When SnTiO3 in P21/m, #11 is calculated with r2SCAN+rVV10 (remark: doubtful), the CBM effective mass is 3.48 m0. We ran GFN1-xTB (tight binding) on TiO2 (titania) in Pna21, #33 (uniaxially strained by -2% along [010]) and found that its ΔE vs. the undeformed cell is 0.857 meV/atom and its uniaxial stress (+ tensile, − compressive) is -0.637 GPa. When CaNiSiGe2 in I4mm is calculated with LDA (remark: doubtful: it includes the strain energy of another functional's geometry), the formation enthalpy is -0.52 eV/atom. We ran HSE on Ir5Ni in P4/mmm, #123 and found that its lowest zone-center optical phonon frequency (negative if imaginary) is 82.52 cm^-1. When Y2AgCu3 in P4mm is calculated with GGA-PBEsol, the bulk modulus B is 92 GPa. When CoAl7 in Fm-3m, #225 (fixed CoPd7 cell) is calculated with r²SCAN, the lowest zone-center optical phonon frequency (negative if imaginary) is 101.6 cm^-1. We ran GGA-PBEsol on Mg2Ga in P4/nmm, #129 (fixed Mg2Si cell) and found that its phonon-limited in-plane resistivity ρ_ab at 300 K is 9.471 μΩ cm, its phonon-limited resistivity along the c axis at 300 K is 16.78 μΩ cm, its total EPC strength λ is 0.424 and its electron mean free path (EMFP) at 300 K is 10.92 nm. When HgS (P3221) is measured, the band gap is 2.0 eV (hexagonal, 300 K). We ran LDA on alpha-mercuric sulfide and found that its calculated direct gap E_g,dir is 1.241 eV. We ran GGA-PBEsol on SrIn2P2 in R-3m, #166 and found that its formation enthalpy is -0.62 eV/atom. We ran CHGNet 0.3.0 (machine-learned potential) on AlBN2 in Pmc21, #26 (biaxially strained by +1% in the (001) plane) and found that its atomic volume is 8.3 Å^3/atom. We ran GGA-PBEsol on GaAl2B2As5 in Imm2, #44 and found that its polycrystalline shear wave velocity is 3.472 km/s and its Debye temperature from elastic constants is 431.6 K. When FrAgS in Cmcm is calculated with GGA-PBEsol, the atomic volume is 34.3 Å^3/atom.